Calculated properties

hybrid DFT (HSE06) run on monoclinic Pb2Ge2PAs3 (C2, monoclinic), at the lattice parameters of Cd2Ge2PAs3 finished: density of states within about 0.2 eV of the Fermi level = 0.100 states/eV per atom
PET-OMat-S (machine-learned potential) run on tetragonal Al3SbAs2 (I-4m2, tetragonal) finished: bulk modulus = 60 GPa
hybrid DFT (HSE06) run on monoclinic Ag2Al2TeSe3 (Pm, monoclinic) (remark: doubtful: it includes the strain energy of another functional's geometry) finished: energy of mixing from AgAlTe2 and AgAlSe2 in the Pmn21 structure = 9.615 meV/atom
DFT (r2SCAN) run on orthorhombic Hf3TaC2N2 (Cmmm, orthorhombic) finished: volume = 11.7 Å³ per atom
OFR2 run on monoclinic phosphorus (P2/m, monoclinic), +1% strain applied along the [010] axis (remark: doubtful: the gap is so narrow that the bands may be crossed or inverted) finished: calculated smallest direct gap = 0.292 eV [measured: unstrained P (A17, Cmce): band gap 0.3 eV]
hybrid DFT (HSE06) run on Al4AsSb3 (P-4m2), +1% uniaxial strain along [100] finished: calculated band gap = 1.51 eV
PET-OMat-S (machine-learned potential) run on Lu2ZrRh (P4/mmm) finished: shear modulus (Hill average) = 35.03 GPa, Young's modulus (Hill average) = 92.05 GPa, elastic constant C11 = 127.5 GPa, elastic constant C12 = 63.83 GPa, elastic constant C13 = 64.18 GPa, elastic constant C33 = 106.1 GPa
DFT (PBEsol) run on orthorhombic WMo2C3 (Amm2, orthorhombic) finished: bulk modulus = 385 GPa
r²SCAN+rVV10 run on orthorhombic B4P3N (Imm2, orthorhombic), +3% biaxial strain parallel to (010), zero out-of-plane strain finished: energy relative to the unstrained cell = 45.69 meV/atom, mean in-plane stress, positive in tension = 15.47 GPa
r²SCANh run on HgB2C8P8 (P-3m1) finished: calculated smallest direct gap = 1.306 eV
PBEsol+D3(BJ) run on rhombohedral Au3AgZn4 (R-3m, rhombohedral) finished: density of states within about 0.2 eV of the Fermi level = 0.241 states/eV per atom
hybrid DFT (HSE06) run on trigonal ordered Sc0.25Al0.75N (P3m1, trigonal), +1% equibiaxial strain in (0001) finished: calculated band gap = 4.28 eV
MACE-MPA-0 (machine-learned potential) run on orthorhombic BaCu3O4 (Cmmm, orthorhombic) (remark: without LO-TO splitting) finished: top optical phonon = 520 cm⁻¹
DFT (LDA) run on zincblende Si0.5Ge0.5, at a pressure of 4.5 GPa finished: volume = 20.1 Å³ per atom
optB88-vdW run on triclinic ordered Si0.625Ge0.375 (P1, triclinic) finished: volume = 20.0 Å³ per atom
r²SCAN+D3(BJ) run on orthorhombic Ta2NbAsN2 (Amm2, orthorhombic) finished: density of states within about 0.2 eV of the Fermi level = 0.066 states/eV per atom
hybrid DFT (HSE06) run on rhombohedral ScCdAlO4 (R3m, rhombohedral), at the lattice parameters of ScZnAlO4 finished: calculated smallest direct gap = 4.235 eV
hybrid DFT (HSE06) run on rhombohedral Hg4Mg3Se2Te5 (R3m, rhombohedral) finished: calculated band gap = 0.30 eV
mBEEF run on trigonal Zr3CN2 (P-3m1, trigonal), at the lattice parameters of Ti3CN2 finished: density of states within about 0.2 eV of the Fermi level = 0.239 states/eV per atom
DFT (LDA) run on tetragonal BaCa2Ag (P4/mmm, tetragonal) finished: volume = 32.0 Å³ per atom
DFT (PBEsol) run on BaCuAlSi2 (I-4m2), -0.8% uniaxial strain along [001] finished: density of states within about 0.2 eV of the Fermi level = 0.220 states/eV per atom, energy relative to the unstrained cell = 0.323 meV/atom, uniaxial stress, positive in tension = -0.827 GPa
DFT (PBEsol) run on orthorhombic CsRbAgSb (Ama2, orthorhombic), +3% equibiaxial strain in (001) finished: volume = 40.3 Å³ per atom
SevenNet-l3i5 (machine-learned potential) run on orthorhombic PtPd5 (Cmmm, orthorhombic) (remark: without LO-TO splitting) finished: top optical phonon = 187 cm⁻¹
hybrid DFT (HSE06) run on monoclinic Y2Ni2CSi2 (C2/m, monoclinic), at a pressure of 1.5 GPa (remark: without LO-TO splitting) finished: top optical phonon = 822 cm⁻¹